First-principles data

An O atom (bonded to 1 In and 2 Ga; to 1 In, 2 Ga and 1 Zn without the defect; 3.80 Å from the defect) at an O vacancy (charge +2; the missing O was bonded to 2 In and 2 Zn; nearest metals Zn at 1.6 Å, Zn at 1.9 Å, In at 2.5 Å, In at 2.6 Å and Ga at 3.0 Å) in amorphous InGaZnO$_4$ generated with a cooling rate of 270 K/ps was studied in HSE06 on r²SCAN geometries (remark: such values missed their lab check; a learned potential made the glass; includes a lasting rearrangement of the glass), where its quadrupole coupling C_Q of ¹⁷O equals 4.27 MHz.